Bi5SbTe9 (No. 156); rVV10; calculated occupied-unoccupied gap 0.187 eV
Sn2GeSi (No. 24), Sb_Si, 25% Sb; PBEsol; calculated occupied-unoccupied gap 0.000 eV
SnGe5Si8 (No. 8); PBEsol; calculated occupied-unoccupied gap 0.141 eV
InGa4BAs6 (P-4m2), neutral As vacancy (next to 2 B and 2 Ga), 24-atom cell; r2SCAN; calculated occupied-unoccupied gap 0.000 eV
Mg2CdZn2Se5 (No. 44), Sb_Se (next to 3 Mg and 1 Zn), 2.86% Sb; RS-DDH; calculated occupied-unoccupied gap 1.486 eV; total magnetization of the cell 1 μB; largest atomic spin magnetic moment 0.289 μB
CsCrTe2 (No. 166), neutral V_Te, 28-atom cell; LDA; calculated occupied-unoccupied gap 0.000 eV
thortveitite-type In2Ge2O7 (No. 12), Ru_In, 1 in 6; HISS; calculated occupied-unoccupied gap 3.155 eV; total magnetization of the cell 1 μB; largest atomic spin magnetic moment 0.754 μB
Ta3Zn2N (P4132), Zr substituting for Ta, 1 in 12; PBEsol; calculated occupied-unoccupied gap 0.000 eV
Ga3BAs4 (No. 1), neutral V_Ga (site 3 of 3), 32-atom cell; LDA; calculated occupied-unoccupied gap 0.000 eV
Sc3AlO6 (No. 148), P_O (site 2 of 2), 1 in 24; DD-r2SCANH; calculated occupied-unoccupied gap 2.718 eV; total magnetization of the cell 1 μB; largest atomic spin magnetic moment 0.474 μB
Ga4PAsSb2 (Amm2), neutral Ga vacancy (next to 1 As, 1 P and 2 Sb), 32-atom cell; optPBE-vdW; calculated occupied-unoccupied gap 0.000 eV
Rb2PdF2Cl2 (Pmm2), neutral Cl vacancy, 28-atom cell; DD-r2SCANH; calculated occupied-unoccupied gap 5.128 eV; total magnetization of the cell 1 μB; largest atomic spin magnetic moment 0.748 μB
Pb2SeS (No. 129), Bi_Pb (next to 1 S and 5 Se), 1 in 16; PBEsol; calculated occupied-unoccupied gap 0.000 eV
2H β-GaSe, Ni_Ga, 1 in 16; rVV10; calculated occupied-unoccupied gap 0.000 eV
Pd8ON15 (No. 1), middle pair; LDA; calculated occupied-unoccupied gap 0.000 eV
In7P6Sb (No. 1), neutral V_P (site 1 of 6), 28-atom cell; HLE17; calculated occupied-unoccupied gap 0.000 eV
CaAs2 (No. 11), Bi_As (site 2 of 2), 1 in 16; N12-SX; calculated occupied-unoccupied gap 0.000 eV
AgHg2TlS4 (No. 121), Pb_Ag, 1 in 4; r2SCAN-L; calculated occupied-unoccupied gap 0.000 eV
MoInO4 (No. 14), N_O (site 1 of 4), 1 in 32; PBEsol; calculated occupied-unoccupied gap 0.000 eV
In4GaNAs4 (No. 82), neutral V_In, 30-atom cell; r2SCAN; calculated occupied-unoccupied gap 0.000 eV
hexagonal WSi2 (P6222), Rh substituting for W, 1 in 9; LDA; calculated occupied-unoccupied gap 0.000 eV
CaPdF4 (I4/mcm), Sc substituting for Ca, 1 in 4; r2SCAN0; calculated occupied-unoccupied gap 0.000 eV; total magnetization of the cell 1 μB; largest atomic spin magnetic moment 0.432 μB
FeSO4 (No. 62), neutral H_i, 48-atom cell; HSE06; calculated occupied-unoccupied gap 0.132 eV; total magnetization of the cell 31 μB; largest atomic spin magnetic moment 3.572 μB
FeAs4 (No. 12), S_As (next to 3 As and 1 Fe), 1 in 24; rev-vdW-DF2; calculated occupied-unoccupied gap 0.000 eV
In6Ga2PtO8 (No. 225), Cd_In, 1 in 12; PBEsol (remark: doubtful); calculated occupied-unoccupied gap 0.000 eV
In4Ga4Se7Te (No. 1), Zn_In (site 1 of 4), 1 in 8; rVV10; calculated occupied-unoccupied gap 0.000 eV
InGa3P3As (No. 160), neutral V_Ga (site 1 of 3), 32-atom cell; PBEsol; calculated occupied-unoccupied gap 0.000 eV
In3GaSb4 (No. 115), Ge_Ga, 1 in 4; r2SCAN+D3(BJ)-ATM; calculated occupied-unoccupied gap 0.000 eV
Ge7S3SeTe3 (No. 1), Sn_Ge (site 3 of 7), 1 in 14; HSEsol; calculated occupied-unoccupied gap 0.084 eV
Ga3AlSeTe5 (No. 8), Bi_Te (site 2 of 5), 1 in 15; revPBE0; calculated occupied-unoccupied gap 0.000 eV
WMo3S4Te4 (No. 187); sX-LDA; calculated occupied-unoccupied gap 0.000 eV
B3 BeSe, Cr_Be, 1 in 27; r2SCAN (remark: doubtful: the run may have ended in a false, metastable or unconverged electronic or spin state); calculated occupied-unoccupied gap 0.000 eV